First-principles data

Compound & Space group & Theory & Remark & Result \\
\hline
TaTiHf$_{2}$N & No. 123 & r²SCAN & - & lowest optical phonon at the zone centre (negative if imaginary) 120.4 cm⁻¹ \\
Au$_{3}$AgCa$_{8}$ & No. 89 & N12 & doubtful & density of states within about 0.4 eV of the Fermi level 0.760 states/eV per atom \\
TlRbCs$_{2}$Cl$_{4}$ & No. 139 & GGA-PBEsol & - & hole mass (harmonic mean over directions) 0.777 m_e; shear modulus (Hill average) 7.21 GPa; Young's modulus (Hill average) 18.91 GPa; elastic constant C11 38.40 GPa; elastic constant C12 6.01 GPa; elastic constant C13 6.05 GPa \\
MgSr$_{2}$P$_{2}$ & No. 36 & EV93 & - & hole mass (harmonic mean over directions) 0.663 m_e \\